DFT results

TaWN<sub>2</sub> [No. 7]
functional: MACE-MPA-0 (machine-learned potential)
formation energy referenced to the I41md phases of WN and TaN: -10.79 meV/atom